DFT results

ZnO, F–N complex (F_{O}–N_{O}), q = 0, point group Cs by r²SCAN -> mean distance from N to 4 Zn neighbours (for the defect's N, 72-site cell, one k-point) 1.907 Å, mean distance from F to 3 Zn neighbours (for the defect's F, 72-site cell, one k-point) 2.131 Å, net spin moment 0 μB